Simulation summary

When Ba2Bi2O5 (space group P2_1/c) is calculated with r2SCAN meta-GGA, the energy at which optical absorption first reaches 10 per micrometre is 3.423 eV, the reflectance (589 nm) is 16.64 %, the refractive index at a wavelength of 589 nm is 2.378, the extinction coefficient at 589 nm is 0.000, the refractive index at a wavelength of 193 nm is 1.988 and the extinction coefficient at 193 nm is 1.331.
We ran SOGGA on MgSnS2 (space group P4/nmm) (remark: doubtful) and found that its energy at which optical absorption first reaches 10 per micrometre is 1.377 eV and its extinction coefficient at 589 nm is 1.050.
When LuCl3 (space group Pmmn) is calculated with DSH, the energy at which optical absorption first reaches 10 per micrometre is 7.665 eV, the reflectance (589 nm) is 7.014 %, the refractive index at a wavelength of 589 nm is 1.720, the extinction coefficient at 589 nm is 0.000, the refractive index at a wavelength of 193 nm is 1.934 and the extinction coefficient at 193 nm is 0.000.
We ran DFT (PBEsol) on Hf2SiGeO8 (space group I-4m2) and found that its energy at which optical absorption first reaches 10 per micrometre is 5.638 eV, its reflectance (589 nm) is 12.43 %, its refractive index at a wavelength of 589 nm is 2.089, its extinction coefficient at 589 nm is 0.000, its refractive index at a wavelength of 193 nm is 2.753 and its extinction coefficient at 193 nm is 1.092.
When γ-TeO2 (+2% axial strain in the [001] direction) is calculated with HSE06 hybrid DFT, the energy at which optical absorption first reaches 10 per micrometre is 4.718 eV, the reflectance (589 nm) is 11.52 %, the refractive index at a wavelength of 589 nm is 2.027, the extinction coefficient at 589 nm is 0.000, the refractive index at a wavelength of 193 nm is 2.179 and the extinction coefficient at 193 nm is 0.943. Experiment gives unstrained TeO2 (phase not stated) a refractive index of 2.26 (at 633 nm, circularly polarised light).
When Zn2LiGaSe4 (space group Amm2) is calculated with DFT (PBEsol), the energy at which optical absorption first reaches 10 per micrometre is 2.297 eV, the reflectance (589 nm) is 26.77 %, the refractive index at a wavelength of 589 nm is 3.112, the extinction coefficient at 589 nm is 0.300, the refractive index at a wavelength of 193 nm is 2.207 and the extinction coefficient at 193 nm is 1.977.
When In3Al5PAs7 (space group Pm) is calculated with PBE0-1/3, the energy at which optical absorption first reaches 10 per micrometre is 3.926 eV, the reflectance (589 nm) is 22.95 %, the refractive index at a wavelength of 589 nm is 2.839, the extinction coefficient at 589 nm is 0.000, the refractive index at a wavelength of 193 nm is 2.787 and the extinction coefficient at 193 nm is 3.316.
We ran GW (G₀W₀@r²SCAN) on YSiO (space group R-3m) and found that its energy at which optical absorption first reaches 10 per micrometre is 2.321 eV, its reflectance (589 nm) is 31.86 %, its refractive index at a wavelength of 589 nm is 3.585, its extinction coefficient at 589 nm is 0.152, its refractive index at a wavelength of 193 nm is 1.465 and its extinction coefficient at 193 nm is 1.601.